Calculated properties

compound	space group	system	functional	V/N [Å3/atom]
Sr2SO	P4/mmm	-	PBEsol	22.3
PbMnAs2	R3m	at 4 GPa	PBE	26.2